Computed values

Rb2RaU2O7 in #139 by r2SCAN+U => CBM effective mass 4.00 m0
C12H8AgN3O5 in #2 by r2SCAN+rVV10 => CBM effective mass 2.60 m0
LiSmP4O12 in #15 by r2SCAN meta-GGA => CBM effective mass 0.55 m0
LiSrScCl6 in P-31c by r2SCAN+rVV10 => CBM effective mass 16.00 m0
Sr3ScAs3 in #64 by r2SCAN+rVV10 => CBM effective mass 2.10 m0
Pa2O2SeS2 in #166 by r2SCAN+rVV10 => CBM effective mass 4.50 m0
Na3MoCl6 in #163 by r2SCAN+U+rVV10 => CBM effective mass 4.40 m0
C17H20N2O in #1 by r2SCAN+rVV10 => CBM effective mass 6.30 m0